formula	case	theory	remark	result
an α-In2Se3-type monolayer of Ga2SSe2 (S-Ga-Se-Ga-Se from the bottom)	the polar form is the one with its fourfold metal below, uniform polarization reversal at fixed lattice	HSE06 on r2SCAN+rVV10 geometries	not checked against measurements; not at this method's own saddle	switching barrier from the polar form 76.75 meV per 5-atom cell
2D α-In₂Se₃-like AlInSeTe₂ with the bottom-to-top atomic sequence Te-Al-Se-In-Te	polar structure (tetrahedral metal below), homogeneous polarization reversal with the lattice held fixed	DFT (PBEsol)	not checked against measurements; the gap closes away from the polar form, so it's sensitive to the k-mesh	switching barrier from the polar form 222.06 meV per 5-atom cell; reverse switching barrier (reversed → polar) 106.94 meV per 5-atom cell